| Crystal | System | Theory | Remark | Energy barrier measured from the isolated adsorbed reactants [eV] |
|---|---|---|---|---|
| HCOOH + F → HCOO + HF reaction with all species adsorbed on Mo(111) | - | r²SCAN+rVV10//rev-vdW-DF2 | the same calculation in rev-vdW-DF2 missed its lab check | 0.45 |
| CCHCHO + O → CCHCO + OH reaction with all species adsorbed on Ru(0001) | - | optB88-vdW//rev-vdW-DF2 | the same calculation in rev-vdW-DF2 missed its lab check | 1.82 |
| reaction Ir(EtCp)(cod)* + O* → Ir(cyclo[C(CHCH3)CHCHCHCH])(cod)* + OH* on Ir(111) precovered with 5.0 O per nm² | 1.61 nm² cell, cod: 1,5-cyclooctadiene | rev-vdW-DF2 | this method missed its lab check on clean surfaces' barriers | 1.11 |